{"formula": "YBi(PO4)2", "sg": "I-4m2", "xc": "r2SCAN meta-GGA", "formation energy [eV per atom]": -2.67}
{"formula": "orthorhombic KICl₂", "sg": "Pbca, No. 61", "xc": "r²SCAN+rVV10", "formation energy [eV per atom]": -1.28}
{"formula": "cubic TlLa₃C", "sg": "Pm-3m, No. 221", "xc": "r²SCANh", "formation energy [eV per atom]": -0.46}
{"formula": "RhPS", "sg": "Pmn21", "xc": "r2SCAN meta-GGA", "formation energy [eV per atom]": -0.83}
{"formula": "rhombohedral NbLiTeS", "sg": "R3m, No. 160", "xc": "r2SCAN meta-GGA", "formation energy [eV per atom]": -1.08}
{"formula": "hexagonal NbInS₂", "sg": "P-6m2, No. 187", "xc": "DFT (PBEsol)", "formation energy [eV per atom]": -0.95}
{"formula": "CuTh2N3", "sg": "R-3m", "xc": "r2SCAN meta-GGA", "formation energy [eV per atom]": -1.36}
{"formula": "tetragonal Cu₂BaSb₂", "sg": "I4/mmm, No. 139", "xc": "r²SCAN+rVV10", "formation energy [eV per atom]": -0.55}
{"formula": "orthorhombic Ra₂SiO₄", "sg": "Pnma, No. 62", "xc": "r2SCAN meta-GGA", "formation energy [eV per atom]": -3.16}
{"formula": "tetragonal TaTi₂Si", "sg": "I-4, No. 82", "xc": "r2SCAN meta-GGA", "formation energy [eV per atom]": -0.55}
{"formula": "hexagonal Sn₂K", "sg": "P6₃/mmc, No. 194", "xc": "r2SCAN meta-GGA", "formation energy [eV per atom]": -0.21}
{"formula": "monoclinic V₂AlCoO₈", "sg": "Pm, No. 6", "xc": "DFT (PBE)", "formation energy [eV per atom]": -2.08}